Simulation summary

- orthorhombic SnCSi (No. 44), (001) in-plane biaxial strain of +1.2%: DFT (PBEsol) volume 17.2 Å³ per atom
- Sn2GeSi (Pmm2): r2SCAN meta-GGA formation energy 0.12 eV per atom
- tetragonal SnTiZr$_{2}$ (No. 123): DFT (PBEsol) resistivity times mean free path, ρλ (mean over directions) 11.99 10⁻¹⁶ Ω m², resistivity times mean free path, ρλ (in the basal plane) 12.91 10⁻¹⁶ Ω m², resistivity times mean free path, ρλ (along c) 10.49 10⁻¹⁶ Ω m², Poisson's ratio (Hill average) 0.364
- rhombohedral ordered In$_{0.6}$Al$_{0.4}$As (No. 160), ε = +4.5% along [0001], all other strain components zero: DFT (PBEsol) energy relative to the unstrained cell 18.23 meV/atom, uniaxial stress, positive in tension 4.844 GPa